## ordered Zr0.5Ti1.5Mo3Cr (R3m, No. 160), at the lattice parameters of Hf3ZrMo6Cr2
HSE06 results
density of states N(E) averaged over approximately EF ± 0.4 eV: 0.467 states/eV per atom

## Ag2B (P6_3/mmc, No. 194)
PBEsol results
atomic volume: 13.7 Å³/atom

## BFCl2 (Cmcm), at 3 GPa
RS-DDH results
calculated minimum vertical band gap: 8.695 eV

## Mn3PtAs (P-4m2, No. 115)
TM results
remark: doubtful: the cell isn't fully relaxed
atomic volume: 18.2 Å³/atom

## Y3ScS8 (P1, No. 1)
r²SCAN results
mean interatomic distance between scandium and its 7 nearest neighbouring atoms: 2.701 Å

## MnF3 (Pm-3m)
MACE-MPA-0 (machine-learned potential) results
highest Γ-point phonon frequency of the simulation cell: 351.3 cm⁻¹

## PbSi3CGe3 (Amm2, No. 38), +2.25% biaxial (010) strain at constant perpendicular cell length
PBEsol results
remark: without LO-TO splitting
highest-frequency Γ mode without LO–TO splitting: 609 cm⁻¹

## ordered LiSn0.5Ge0.5SeS (Fmm2, No. 42)
AM05 results
remark: doubtful
orientationally averaged effective hole mass (harmonic average): 0.617 m_0

## TaAl (P21/m)
r²SCAN results
incompressibility: 165 GPa

## Dion–Jacobson layered perovskite CsSr2Nb3O10
HSE06 results
calculated energy band gap: 2.88 eV

## Au2AgNiIn2 (C2, No. 5), +3% biaxial (010) strain at constant perpendicular cell length
PET-OMat-S (machine-learned potential) results
remark: without LO-TO splitting
highest-frequency Γ mode without LO–TO splitting: 176 cm⁻¹

## ordered InAs0.75Sb0.25 (P3m1, No. 156)
PBEsol results
remark: metallic, and in good metals electrons carry most of the heat; the lattice part leaves out scattering by electrons, so may be too high
lowest zone-center optical phonon frequency (negative if imaginary): 28.54 cm⁻¹
lattice thermal conductivity at 300 K, averaged over x, y and z: 9.488 W/m-K
lattice thermal conductivity perpendicular to the c axis at 300 K: 10.07 W/m-K
lattice thermal conductivity (κxx + κyy + κzz)/3 at 300 K with one isotope per element: 9.508 W/m-K

## Ca4BiTe2I (I4/mmm, No. 139)
LDA results
E_f: -1.58 eV per atom

## HfZrZnIn (I4/mmm, No. 139)
PBEsol results
density of states N(E) averaged over approximately EF ± 0.4 eV: 0.779 states/eV per atom
Hill-averaged shear modulus GH: 51.88 GPa
Young's modulus (Voigt–Reuss–Hill average): 134.5 GPa
highest Γ-point phonon frequency of the simulation cell: 205.2 cm⁻¹
alloy formation enthalpy from the P4/mmm parent compounds Zr2ZnIn and Hf2ZnIn: -2.364 meV per atom
Hill-averaged Poisson ratio: 0.296

## MgCdHgSe3 (P3m1)
PET-OMat-S (machine-learned potential) results
E_f: -0.68 eV per atom

## BaSiF6 (R-3m), +1% uniaxial strain along [0001]
PBEsol results
strain energy per atom: 0.449 meV per atom
uniaxial stress σ (positive in tension): 1.085 GPa